When O3 Pb2 (space group P21/c) is calculated with revPBE+D3, the formation energy is -0.95 eV/atom. Experimentally, O3 Pb2 (P21/c) has a formation enthalpy of -491.7 kJ/mol (298 K). When Ca1 I2 (space group P-3m1) is calculated with HSE06+D3, the formation energy is -1.82 eV/atom. Measurements on Ca1 I2 (P-3m1) find a formation enthalpy of -535 kJ/mol (298 K). When Ga4SnSe7 (space group Pc) is calculated with r2SCAN+D4, the formation energy is -0.67 eV/atom. We ran MS2 on MgCu2-type LaAl2 and found that its formation energy is -0.53 eV/atom. As measured, it has a formation enthalpy of -36 kcal/mol (298 K).